Computed values

AM05 predicts that Sc2GeSiO7 in Cm has a formation energy from the elements of -2.84 eV/atom. DFT-LDA gives SrVS3 in P63/mmc (remark: doubtful: it includes the strain energy of another functional's geometry) a formation energy from the elements of -1.57 eV/atom. DFT (PBE) predicts that double perovskite Ba2NiMoO6 in Fm-3m (remark: doubtful: it includes the strain energy of another functional's geometry) has a formation energy from the elements of -2.28 eV/atom. revPBE+D3(BJ) gives Cd2ZnO3 in Imm2 (remark: doubtful: it includes the strain energy of another functional's geometry) a formation energy from the elements of -1.05 eV/atom.